Ir3RhCo4 (R3m), (11-20) surface, 5.3 Å film
functional: r²SCAN
D(E) averaged from about 0.2 eV below to about 0.2 eV above EF: 1.059 states/eV per atom
DOS spin polarization near EF: -22.08 %
largest single-site spin moment (m_max): 2.126 μ_B

SrPtAuSn₂, slab cut parallel to the (100) plane, around 9 Å in thickness, indices relative to the ordered structure's axes, outermost Sn exchanged for In
functional: r²SCAN
remark: doubtful
D(E) averaged from about 0.2 eV below to about 0.2 eV above EF: 0.507 states/eV per atom

YbCu2Si2 (I4/mmm)
functional: HISS
D(E) averaged from about 0.2 eV below to about 0.2 eV above EF: 0.240 states/eV per atom

PdCu₂Sn₂ (P6̄m2), (112̄0) slab, 6.6 Å thin film
functional: HSE06
D(E) averaged from about 0.2 eV below to about 0.2 eV above EF: 0.347 states/eV per atom

CaPt₃P (I4mm), (100) slab, 8.0 Å thin film
functional: PBEsol
D(E) averaged from about 0.2 eV below to about 0.2 eV above EF: 0.388 states/eV per atom

CoCu₂Al₃ (P3m1), (112̄0) slab, 8.2 Å thin film
functional: r²SCAN+rVV10
D(E) averaged from about 0.2 eV below to about 0.2 eV above EF: 0.460 states/eV per atom
DOS spin polarization near EF: -12.70 %
largest single-site spin moment (m_max): 1.620 μ_B

MgYAl4, (100) film, about 9 Å thick ({11-20} on the underlying hexagonal axes), with Ag for the outermost Mg
functional: PBEsol
D(E) averaged from about 0.2 eV below to about 0.2 eV above EF: 0.529 states/eV per atom

Ti₃W₄ (Fmm2)
functional: PBEsol
D(E) averaged from about 0.2 eV below to about 0.2 eV above EF: 1.189 states/eV per atom